Within RPBE, the symmetrical Σ3 (111) tilt boundary about [1-10] in fcc iridium (remark: not checked against measurements) is found to have a work of separation per unit area of 4.03 J/m^2.
the Σ77 (8-23)[11-2] symmetric tilt grain boundary in fcc Cu was studied in r²SCAN (remark: not checked against measurements), where its work of separation per unit area equals 2.96 J/m^2.
Within GGA-PBEsol, the Σ37 (743)[-111] symmetric tilt grain boundary in fcc Rh (remark: not checked against measurements) is found to have a work of separation per unit area of 4.23 J/m^2.
Within GGA-PBEsol, a (11-28) twin in TaN (WC prototype) (remark: not checked against measurements) is found to have a work of separation per unit area of 4.67 J/m^2.
the Σ5 (210)[001] symmetric tilt grain boundary in CsCl-type NiAl was studied in r²SCAN (remark: not checked against measurements), where its work of separation per unit area equals 3.28 J/m^2.